Computed values

1. SiTeS (I2_12_12_1): r2SCANh (remark: doubtful: it includes the strain energy of another functional's geometry) energy of mixing from SiS2 and SiTe2 in the I-42d structure 39.98 meV/atom